Computed values

Within DFT-PBEsol, orthorhombic Ta2RuPt [No. 65] is found to have a density of states within about 0.4 eV of the Fermi energy of 0.606 states/eV per atom.
Within MACE-MPA-0 (machine-learned potential), rhombohedral Cd6MnTe7 [No. 160] is found to have a volume per atom of 36.3 Å3/atom.
tetragonal Fe4Pt4Ni [No. 139] was studied in DFT-PBEsol, where its density of states within about 0.2 eV of the Fermi energy equals 1.051 states/eV per atom, its spin polarisation near the Fermi level equals -51.80 % and its maximum atom-resolved spin moment equals 2.865 μ_B.
orthorhombic CsInTe2 [No. 40] was studied in WC (remark: doubtful: it includes the strain energy of another functional's geometry), where its E_f equals -0.64 eV per atom.